hexagonal Ca₃SiO₅ (P6₃mc), Cl_O (site 3 of 3), 1 in every 20 substituted by HSE06 → lattice parameter a 7.319 Å, length of lattice vector c 5.583 Å, mean nearest-neighbor distance dNN of the dopant site 2.482 Å, ΔV_atom/V_atom 3.968 %
orthorhombic Hf₃CSb (Cmcm), Cl_C, 1 in every 6 substituted by r²SCAN → lattice parameter a 3.564 Å, b-axis length 11.52 Å, length of lattice vector c 8.944 Å, mean dopant-site bond length (CN = 6) 2.523 Å, ΔV_atom/V_atom 2.156 %
trigonal CsRbCdHgSb₂ (P3m1) by r²SCAN → lattice parameter a 4.871 Å, length of lattice vector c 11.41 Å
tetragonal V₂MoAu (P4/mmm) by r²SCAN → lattice parameter a 3.143 Å, length of lattice vector c 6.011 Å